DFT results

Within r2SCAN, Li3GaN2 (Ia-3, cubic) is found to have a B_0 of 108 GPa.